First-principles data

crystal  space group  case  functional  remark  result
Ca3In3O14Sn2V  P321  -  PET-OMAD-S+D3(BJ) (machine-learned potential)  -  lowest zone-centre optic mode frequency (negative when imaginary) -124.2 1/cm
Ag3Cu8  C2/m  -  r2SCAN  -  DOS near EF (about ±0.4 eV) 0.278 states/eV per atom
diiron silicide (Fe2Si)  P-62m  at 1.5 GPa  PBEsol  -  cell volume per atom 10.9 Å3/atom
Hg4MgTe7Zn2  Imm2  -  r2SCAN  -  ρ 6.615 g/cm³; average nearest-neighbor distance 2.760 Å; unit cell dimension a 4.533 Å; lattice parameter b 4.539 Å; c-axis length 45.16 Å; ⟨d⟩ from the Hg site to its 4 NNs 2.834 Å
hemusite (Cu6MoS8Sn)  -  at 4 GPa  r2SCAN  -  harmonic mean of the directional hole effective masses 0.502 m_0
Cs2Hg2Se3  C2/m  -  r2SCAN  -  harmonic mean of the directional hole effective masses 0.490 m_0
Cu3Se2Tl  C2/m  +3% biaxial strain in the (001) plane  HSE06  -  cell volume per atom 20.7 Å3/atom
Ta2OsIr2NiZn2  C222  P-4m2 order  PBEsol  -  unit cell dimension a 5.844 Å; lattice parameter b 5.846 Å; c-axis length 6.702 Å; ρ 16.33 g/cm³; average nearest-neighbor distance 2.640 Å
beta-acetonitrile (ethanenitrile)  Cmc21  -  PBEsol+D3  -  average electron effective mass 1.44 m_0
O8Sr2Zr3  C2/m  -  PBEsol  -  compression modulus 114 GPa
Pb2Se2TeZn  I-4m2  -  SevenNet-0 (machine-learned potential)  -  C11 37.91 GPa; C12 22.28 GPa; C13 32.44 GPa; C33 55.28 GPa; C44 -3.14 GPa
tungsten(VI) sulfide (WS3)  Pm-3m  +0.5% uniaxial strain along [111]  r2SCAN  doubtful: the k-mesh, or the interpolation on it, may be too coarse  energy relative to the unstrained structure 0.147 meV atom⁻¹; uniaxial tensile stress (negative in compression) 0.387 GPa
Zn2GaMg  Pmma  -  r2SCAN+SOC  -  calculated bandgap 0.00 eV
disodium disulfide (NaS)  Cmce  -  PBEsol  -  Debye temperature from elastic constants 246.2 K
Ga5Ru2Sr  Immm  -  PBEsol  -  ρ 7.293 g/cm³; average nearest-neighbor distance 2.557 Å; unit cell dimension a 3.915 Å; lattice parameter b 7.133 Å; c-axis length 10.41 Å; ⟨d⟩ from the Ru site to its 7 NNs 2.513 Å
AgCuGa4Ni6  I4/mmm  -  HSEsol  -  DOS near EF (about ±0.4 eV) 0.317 states/eV per atom